r2SCAN+rVV10 run on K2HgCdBr6 in R3 finished: formation energy from the elements = -1.24 eV/atom
r²SCAN run on Zn3La in #59 finished: formation energy from the elements = -0.34 eV/atom
r²SCAN run on Al4Ba2Ge3Si in #115 finished: formation energy from the elements = -0.34 eV/atom
r2SCAN+rVV10 run on TlHCl4 in #15 finished: formation energy from the elements = -0.78 eV/atom
r²SCAN run on GaIn2Au4Ba2 in #139 finished: formation energy from the elements = -0.55 eV/atom
r²SCAN run on Au2LaCa2 in #127 finished: formation energy from the elements = -0.70 eV/atom
r²SCAN run on InAgCa2 in #51 finished: formation energy from the elements = -0.43 eV/atom
r2SCAN+rVV10 run on CuEuCeTeSe2 in #63 finished: formation energy from the elements = -1.63 eV/atom
r2SCAN+rVV10 run on Sr3Sb4 in Fdd2 finished: formation energy from the elements = -1.01 eV/atom
r²SCAN run on Ir2YbSi2 in #139 finished: formation energy from the elements = -1.11 eV/atom
r2SCAN+U+rVV10 run on CuRbBr2F in #11 finished: formation energy from the elements = -1.48 eV/atom
r²SCAN run on Rh6Mn5Ti in #65 finished: formation energy from the elements = -0.56 eV/atom
r2SCAN+rVV10 run on HfSc2K2Se6 in #12 finished: formation energy from the elements = -1.81 eV/atom
r²SCAN run on AuTi4PN2 in #187 finished: formation energy from the elements = -1.39 eV/atom
r²SCAN run on AlZnIr2Fe2Hf2 in #115 finished: formation energy from the elements = -0.54 eV/atom
r²SCAN run on Pt12VSc3 in #123 finished: formation energy from the elements = -0.97 eV/atom
r2SCAN+rVV10 run on C10H20N2O8 in #7 finished: formation energy from the elements = -0.57 eV/atom
r²SCAN run on Al4Au5 in #71 finished: formation energy from the elements = -0.30 eV/atom
r²SCAN run on PdRh2RuLa6 in #146 finished: formation energy from the elements = -0.57 eV/atom
r²SCAN run on Fe3Mn in #194 finished: formation energy from the elements = 0.16 eV/atom
r2SCAN+rVV10 run on Cu2Ba3Sb4 in #12 finished: formation energy from the elements = -0.78 eV/atom
r²SCAN run on ZnNi3Y2Ge4 in #115 finished: formation energy from the elements = -0.67 eV/atom
r²SCAN run on Rh2Pt6Zn in P42/mnm finished: formation energy from the elements = -0.16 eV/atom
r²SCAN run on PtTa5 in #12 finished: formation energy from the elements = -0.30 eV/atom
r²SCAN run on Al9Ni3Er in #155 finished: formation energy from the elements = -0.56 eV/atom
r²SCAN run on Ga2Au3Ca in #12 finished: formation energy from the elements = -0.53 eV/atom
r²SCAN run on V6FePt in Amm2 finished: formation energy from the elements = -0.23 eV/atom
r²SCAN run on MgNa2GeSe4 in #121 finished: formation energy from the elements = -1.03 eV/atom
r2SCAN+rVV10 run on La6SnAs2Te3 in C2/m finished: formation energy from the elements = -1.74 eV/atom
r²SCAN run on Sc2MnPd in P4/mmm finished: formation energy from the elements = -0.48 eV/atom
r2SCAN+rVV10 run on Cs4Zr3Se14 in C2/c finished: formation energy from the elements = -1.23 eV/atom
r²SCAN run on PtCoMnNb in #47 finished: formation energy from the elements = -0.33 eV/atom